Calculated properties

Task: estimate the DFT-LDA result for the sodium lithium yttrium selenide NaLiY₂Se₄ (Cm, monoclinic).
Answer: mean atomic volume 22.7 Å³ per atom

Q: What does DFT (PBEsol) give for GaBNAs (Pmm2)?
A: The density of states within about 0.2 eV of the Fermi energy is 0.360 states/eV per atom and the average band velocity magnitude at EF is 5.759 10⁵ m/s.

Q: What does DFT-LDA give for the vanadium niobium oxide VNbO₄ (Cmmm, orthorhombic)?
A: The formation energy from the elements is -3.03 eV per atom.

Task: estimate the DFT-LDA result for Hg2AsCl (R3m).
Answer: lowest optical phonon frequency at Γ (imaginary shown as negative) 13.08 cm⁻¹

Q: What does MACE-MPA-0 (machine-learned potential) give for CNNbTa (P-6, hexagonal) (+1.5% biaxial strain in (11-20), no Poisson relaxation)?
A: The strain energy per atom is 9.694 meV per atom and the mean in-plane stress σ∥ (positive = tensile) is 8.366 GPa.

Q: What does PET-OMat-S (machine-learned potential) give for AsBr₉Cs₃Sb (P3m1, trigonal) (remark: without LO-TO splitting)?
A: The highest optical phonon frequency at Γ is 218 cm⁻¹.

Q: What does r2SCAN meta-GGA give for B2 AlPd?
A: The density of states within about 0.2 eV of the Fermi energy is 0.300 states/eV per atom, the average band velocity magnitude at EF is 10.41 10⁵ m/s, the GH is 59.96 GPa, the aggregate Young's modulus Y (VRH) is 161.2 GPa, the second-order elastic constant C11 is 214.9 GPa and the second-order elastic constant C12 is 152.2 GPa.

Q: What does DFT (PBEsol) give for HfZr2N3 (P-6m2) (+0.5% biaxial strain in the (0001) plane)?
A: The mean atomic volume is 11.7 Å³ per atom.

Task: estimate the MACE-MPA-0 (machine-learned potential) result for the magnesium cadmium zinc oxide MgCdZn₄O₆ (Cm, monoclinic).
Answer: formation energy from the elements -1.69 eV per atom

Q: What does DFT (PBE) give for the lithium barium arsenide LiBaAs (P-6m2, hexagonal)?
A: The mean atomic volume is 27.3 Å³ per atom.

Task: estimate the r2SCAN meta-GGA result for BC₂V (R3m, rhombohedral) (remark: doubtful: it includes the strain energy of another functional's geometry).
Answer: formation energy from the elements 0.32 eV per atom

Measurements on GaN (wurtzite, P63mc) find a band gap of 3.44 eV (300 K).
Task: estimate the HSE06+SOC result for GaN (P63/mmc).
Answer: computed band-gap energy 2.33 eV